Calculated properties

1. CuAu-ordered Ga0.5Al0.5N: SCAN volume 11.0 Å³/atom